Computed values

r²SCAN ΔSCF on r²SCAN+rVV10 geometries run on (0001) face of beta-Si3N4 with surface densities of 6.0 nm⁻² F and 6.0 nm⁻² NH, Cl atom (bonded to Zr; one of 4 alike) of intact adsorbed ZrCl4, adsorbate coverage of 0.67 per nm² (remark: not checked against measurements) finished: Cl 2p3/2 core-level shift (CLS) from the line of Cl bound to Zr in gas-phase ZrCl4 = -1.38 eV, initial-state contribution to the Cl 2p3/2 core-level shift relative to Cl bonded to Zr in gas-phase ZrCl4 = -0.50 eV, final-state contribution to the Cl 2p3/2 core-level shift relative to Cl bonded to Zr in gas-phase ZrCl4 = -0.88 eV
HSE06 hybrid DFT run on oxygen interstitial in melt-quenched amorphous InGaZnO4 (270 K/ps), at a site where it rests at charge 0 as a peroxide ion, with O bonded to Zn at 2.01 Å, Zn at 2.05 Å, In at 2.34 Å, and O bonded to Zn at 2.06 Å, Ga at 2.14 Å (remark: a learned potential made the glass; not checked against measurements, and a related check on crystals missed; one site in one model; includes a lasting rearrangement of the glass) finished: (0/2-) defect level above the top of the valence band = 1.39 eV
PBEsol on HSE06 geometries run on ZrSiO4 (space group I4_1/amd), H_i–Y_Zr, charge -1, spin 1/2, about C1 symmetry, nucleus: O with 1 Si at 1.61 Å and 2 Zr at 2.16 to 2.20 Å, 2.16 Å from the atom with the most spin (remark: this charge is never the stable one; the sign means little, as η is near 1) finished: nuclear quadrupole coupling constant of ¹⁷O = -2.50 MHz
PBEsol on HSE06 geometries run on HfZrO4 (space group Pc), Si_Hf–N_O, polar orthorhombic phase, Hf and Zr in alternate (001) planes, charge 0, spin 1/2, on the O site with 2 Hf and 1 Zr at a mean 2.11 Å, about C1 symmetry, nucleus: O with 1 Si at 1.98 Å, 2 Zr at 2.15 to 2.31 Å and 1 Hf at 2.18 Å, 2.64 Å from the atom with the most spin (remark: this charge is never the stable one) finished: isotropic hyperfine parameter a for ¹⁷O = -7.22 MHz, anisotropic ¹⁷O hyperfine coupling constant b (A∥ = a + 2b) = -4.48 MHz, nuclear quadrupole coupling constant of ¹⁷O = -1.68 MHz, Voronoi spin population of the atom = 0.027 electrons
r2SCAN meta-GGA run on H_i defect in amorphous Ga-Zn oxide, cation ratio Ga:Zn = 1:2, mean across samples, E_F at CBM, reservoir ½H2 (remark: a learned potential made the glass; the activation energy is too high, to judge by measurements) finished: ΔE_f(min) + ΔE_m(long-range) for charge state +1 = 0.38 eV
PBE0-D3(BJ)/SMD//B3LYP-D4 with no outer waters run on reaction [WO2(C2HO4)(C2H2O4)(OH)(H2O)] + C2H2O4 ⇌ [WO2(C2HO4)2(C2H2O4)(H2O)] + H2O in aqueous solution, ligand, in any protonation state: oxalate (remark: not checked against measurements, and ωB97M-V/SMD's mean absolute error on binding constants is 9.3 log units) finished: log K_eq at 25 °C = -3.9
HSE06-D3(BJ)//r²SCAN+rVV10 run on bare rutile GeO2(110), reaction Ge* + Hacac(g) → Ge(acac)* + H* (on O) at a top Ge atom (originally bonded to 5 O), 1.43 nm² cell (remark: not checked against measurements; sensitive to the slab's thickness) finished: ΔE_uptake of the ligand = -2.59 eV
r²SCAN+rVV10 run on restructured C54 TiSi2(001) with 30.6 F nm⁻² adsorbed on the initially bare surface, in-plane supercell area: 1.57 nm2 (remark: a rebuilt layer, which a real surface needn't reach) finished: avg. Bader partial charge, added F on 1 Si = -0.85 e, ⟨d(F–Si)⟩ for added F bonded to 1 Si = 1.579 Å
rev-vdW-DF2 run on ZrCpCl3* + AlH3* → ZrCpCl2* + AlH3Cl* on Al-terminated D0_23-ZrAl3(110) (remark: the saddle is mainly another motion than the bond's breaking; further bonds break past the saddle) finished: zirconium-chlorine distance in the activated complex (bond being broken) = 2.77 Å, r(Cl···Al) of the newly forming bond in the transition structure = 2.90 Å, transition-state imaginary-mode wavenumber with immobile slab atoms, sign dropped = 188 1/cm, q_ads(TS), net Bader charge = -2.12 e, ΔE_ZPE‡ for the forward reaction = -0.04 eV
transition-state theory on rev-vdW-DF2 with r²SCAN+rVV10's prefactor run on single Pd atom adsorbed on Ru(0001) with a monolayer of H in the fcc hollow sites (remark: the same calculation in r2SCAN+rVV10 missed its lab check on barriers) finished: Γ_hop per path in the easiest direction at 25 °C = 6.3e+06 s⁻¹, Γ_hop per path in the easiest direction at 100 °C = 7.6e+07 s⁻¹, Γ_hop per path in the easiest direction at 250 °C = 1.3e+09 s⁻¹, Γ_hop per path in the easiest direction at 400 °C = 6.4e+09 s⁻¹
HSE06 ΔSCF on r²SCAN+rVV10 geometries run on bare amorphous HfO2, surface O atom (bonded to H and 2 Hf; 0.5 Å below the adsorbate-free surface's top heavy atom) beside reacted HBr (split into Br (on Hf) and H (on O)), coverage 0.84 per nm² (remark: its lab check passed, but had no case like this; one small patch, and a learned potential made the glass; other products may be lower) finished: BE(O 1s) relative to E_vac of the surface prior to adsorption (single-line experimental calibration) = 537.17 eV, O 1s core-level shift with respect to the substrate line = 1.55 eV
r2SCAN meta-GGA run on amorphous In-Ga mixed oxide with a molar In-to-Ga ratio of 1:2, O atom (of a hydroxyl; neighbours Ga at 1.81 Å (which has 4 O), Ga at 2.06 Å (4 O); H at 0.981 Å; 0.98 Å from the defect) at interstitial H (charge -1; as a hydroxyl; nearest metals Ga at 2.4 Å, Ga at 2.5 Å, Ga at 2.7 Å, Ga at 2.8 Å and In at 3.2 Å) (remark: such values missed their lab check; a learned potential made the glass; it may ionize in a larger cell; metals trap two of the electrons, and in HSE06 such forms are almost never as stable as charge +1) finished: ¹⁷O C_Q = 6.85 MHz, asymmetry η_Q of the quadrupole coupling tensor = 0.75
optB88-vdW on rev-vdW-DF2 geometries run on clean Ta(110) single-crystal surface, ordered monolayer of the phosphonic acid C7H9O3P (R-PO(OH)2 → RPO3H* + ½ H2, R = benzyl), 3.72 molecules per square nanometre, with 2 in the computational cell (remark: not checked against measurements) finished: energy change per molecule on reaction of the gas with the uncoated surface (negative if energy is released) = -3.80 eV
RPBE run on Mo (space group Im-3m), ordered substitutional alloy with Ru occupying 1/16 of the Mo sites, charge-neutral Mo15Ru cell with Pm-3m symmetry, uniaxial tensile loading along [100], all other stress components relaxed to zero (remark: not checked against measurements; earlier instabilities weren't tested) finished: ideal strength in tension (first peak of the true stress vs. strain curve) = 23.6 GPa, engineering tensile strain at peak stress = 12.5 %, relative change in ideal tensile strength (ITS) compared with the undoped material = -13.9 %
rev-vdW-DF2 run on the reaction Rh(C2H4)2(Cp)* → Rh(C2H4)2* + (Cp)* on Rh(211) precovered with 7.3 CO per nm², 1.78 nm² cell (remark: this method missed its lab check on clean surfaces' barriers; only an estimate, as no saddle converged; the top lies below the separated reactants or products) finished: saddle-point energy with respect to the gaseous reactant = -1.65 eV
PBEsol on rescaled r²SCAN geometries run on CoSi2 (space group Fm-3m), point defect P_i, kick-out configuration with P on the Co site, in equilibrium with 1 bar PH3 and 1 bar H2, provided no compound precipitates (remark: not checked against measurements) finished: base-10 logarithm of the solid solubility of phosphorus at 100 °C in atoms per matrix atom = -9.8, base-10 logarithm of the solid solubility of phosphorus at 400 °C in atoms per matrix atom = -5.0, base-10 logarithm of the solid solubility of phosphorus at 800 °C in atoms per matrix atom = -2.6
G0W0@ωB97X-D3(BJ)//ωB97X-D3(BJ) run on gaseous WCl(NH2), name: amidochlorotungsten (remark: not checked against measurements; a ground state's spin is unsure) finished: negative of the energy of occupied level 1 relative to vacuum, counted from the highest, degenerate levels grouped = 7.7 eV, negative of the energy of occupied level 2 relative to vacuum, counted from the highest, degenerate levels grouped = 8.5 eV, negative of the energy of occupied level 3 relative to vacuum, counted from the highest, degenerate levels grouped = 8.6 eV, negative of the energy of occupied level 4 relative to vacuum, counted from the highest, degenerate levels grouped = 8.7 eV, negative of the energy of occupied level 5 relative to vacuum, counted from the highest, degenerate levels grouped = 10.7 eV, negative of the energy of occupied level 6 relative to vacuum, counted from the highest, degenerate levels grouped = 11.4 eV
harmonic transition-state theory on rev-vdW-DF2 run on the reaction SiH4* → SiH3* + H* on Ru/Si-terminated CsCl-type RuSi(110) precovered with 8.2 Cl per nm², 0.97 nm² cell (remark: this method missed its lab check on clean surfaces' barriers; the surface itself rearranges; the layer has a lower arrangement that the search missed; the layer rearranges into a higher form than its reference, and a lower one may exist; the search may have missed a lower arrangement of the layer) finished: log10(k_f/s⁻¹) at 200 °C = 9.3, log10(k_f/s⁻¹) at 300 °C = 10.0, log10(k_f/s⁻¹) at 400 °C = 10.4
r²SCAN on HSE06 geometries run on hexagonal GaN, Mg_Ga–Al_Ga, charge 0, spin 1/2, about C1 symmetry, nucleus: N with 3 Ga at 1.90 to 1.91 Å and 1 Mg at 2.04 Å, 3.34 Å from the atom with the most spin (remark: may not be the lowest state of this charge; not fully relaxed; the cell is far too small for this state) finished: ¹⁴N nuclear quadrupole coupling constant = -1.83 MHz, Voronoi spin population of the atom = 0.032 electrons
RPBE ΔSCF on r²SCAN+rVV10 geometries run on uncovered (0001) face of cobalt, N atom (bonded to 3 Si, and to Co of the surface) of intact adsorbed trisilylamine, adsorbate coverage of 1.19 per nm² (remark: not checked against measurements; at best metastable, as a reacted form is lower) finished: XPS chemical shift of N 1s vs. N bonded to 3 Si in SiH3(NSi2H6)(g) (adsorbate-free surface work function added) = -1.71 eV
ωB97M-V/SMD//B3LYP-D4 run on WO2(OH)-NHWO2OH cluster (model of an oxidised tungsten nitride surface) at the second transition state of aqueous W-N cleavage by HF, 3 further explicit waters, etchant at 1 mol/L, a path on which the metal first binds the new group; at this point: W-N breaks and H transfer finished: Wiberg bond index of the W–N bond to the leaving group = 0.24, q_IAO(central W) = 2.05 e, IAO partial charge of the leaving nitrogen atom = -0.95 e
r²SCAN+rVV10 on rev-vdW-DF2 geometries run on bare anatase TiO2(101), ordered monolayer of the carboxylic acid C12H25NO2 (R-COOH → RCOO* + H*, R = 11-aminoundecyl, H* on a surface anion), 2.58 molecules per nm², 1 per cell (remark: not checked against measurements) finished: energy change per molecule on reaction of the gas with the uncoated surface (negative if energy is released) = -2.36 eV
r²SCAN with HSE06 band edges run on hafnon (HfSiO4), point defect As_i (remark: a lower state may be missing; an unsure finite-size correction; such peaks were too low in GaN) finished: E_em (radiative h⁺ capture, initial charge +2) = 1.45 eV
r²SCAN+rVV10 run on substrate-free ZrO2 film with a thickness of 6 cation layers, cut parallel to the (001) plane of the polar Pca21 crystal, polar axis along c, 1×2 supercell, positive face with 2 added OH⁻ and negative face with 2 added H⁺, 1 substitutional La on Zr and 1 interstitial H per 53 Å² cell, dopants in the outermost cation plane on the negative side (remark: this method missed its lab check; includes a rearrangement of a face with the dopants in the middle) finished: relative energy of La at this site vs. the film center (negative if more stable here) = -1.946 eV per La